We ran B3LYP-D4/C-PCM on the fourth transition state in the aqueous cleavage of the Ta-O bond of TaO(OH)2-OTaO(OH)2 (a cluster model of Ta2O5) by HO2⁻ (keeping its O-O bond) (3 further explicit waters, etchant at 1 mol/L, a path on which the metal first binds the new group; at this point: 2 H transfers) and found that its Ta-O distance (bond to the leaving group) is 2.107 Å and its magnitude of the imaginary frequency is 675 cm-1.
When the gas-phase oxygen transfer TaHCp2 + N2O → TaH(O)Cp2 + N2 is calculated with ωB97X-D3(BJ), the Ta-O distance (new bond in the first product) is 1.74 Å, the Ta-O Mayer bond order (new bond in the first product) is 2.17 and the Hirshfeld charge on the Ta in the first product is 0.49 e.
When the gas-phase protolysis Ta(CH3)2(OH)Cl2 + H2O → Ta(CH3)(OH)2Cl2 + CH4 is calculated with ωB97X-D3(BJ), the Ta-O distance (new bond in the first product) is 1.89 Å, the Ta-O Mayer bond order (new bond in the first product) is 1.21, the Hirshfeld charge on the Ta in the first product is 0.73 e, the H-C distance (new bond in the second product) is 1.10 Å and the H-C Mayer bond order (new bond in the second product) is 1.00.